We ran LDA on tetragonal LaCoAs in #109 (fixed LaRhAs cell) and found that its density of states within about 0.2 eV of the Fermi energy is 1.066 states/eV per atom, its spin polarization near the Fermi level is -14.83 % and its largest single-site spin moment (m_max) is 0.219 μ_B.